First-principles data

| formula | symmetry | theory | density [g/cm³] | mean distance to the nearest neighbour [Å] | lattice constant a [Å] | lattice constant c [Å] | mean distance from the S site to its first shell of neighbours [Å] |
|---|---|---|---|---|---|---|---|
| LuGa2AlS6 | R3 | DFT (PBE) | 4.472 | 2.416 | 6.328 | 17.15 | 2.515 |